Simulation summary

## LaTlInBiSe4 in P2/m
r2SCAN results
lattice parameter a: 7.514 Å
b-axis length: 4.331 Å
lattice constant c: 8.039 Å
density: 6.565 g/cm3
mean nearest-neighbour distance: 3.064 Å
angle β between the conventional lattice vectors a and c: 108.1 degrees

## Ti2PtAl3 in Cmmm
r2SCAN results
lattice parameter a: 3.811 Å
b-axis length: 12.05 Å
lattice constant c: 4.009 Å
density: 6.706 g/cm3
mean nearest-neighbour distance: 2.743 Å
minimum first-shell distance around Pt: 2.726 Å